First-principles data

* V4Hf2C5 (R-3m): DFT (PBEsol) electronic density of states near the Fermi level (within about 0.4 eV) 0.499 states/eV per atom
* In₂CuAu (P3̄m1): DFT (PBE) (remark: without LO-TO splitting) maximum zone-center phonon frequency (no LO-TO splitting) 190 cm⁻¹